First-principles data

formula; space group; case; theory; binding energy from the valence band top [eV]; binding energy shift [eV]; initial state part of the shift [eV]; screening part of the shift [eV]
ScSb3Te6; R-3m; Sb 3d core level, reference: antimony, in space group 166; r2SCAN; 528.43; 0.23; -0.10; 0.32
YAl7N8; Cm; Y 3d core level, reference: yttrium, in space group 194; r2SCAN; 153.81; -1.99; -4.00; 2.02